Simulation summary

crystal  case  theory  remark  infrared intensity (per cell, field normal to the surface) [km/mol]
amorphous SiO2 with 4.1 OH per nm²  band of the symmetric Si-Cl stretch of Cl bonded to Si (one mode per cell) at the reacting site after the step O-H* + SiHCl3 → O-SiHCl2* + HCl, 1.5 nm² cell  r2SCAN+rVV10  not checked against measurements; one small patch, and a learned potential made the glass; the product may have lower forms; less sure, as it couples to atoms that were held  0.1